Calculated properties

MoO2(acac)2 adsorbed on Mo(321) precovered with 5.4 CO per nm², 1.67 nm² cell, acac: acetylacetonate
functional: rev-vdW-DF2
longest C–O bond in the adsorbed species: 1.40 Å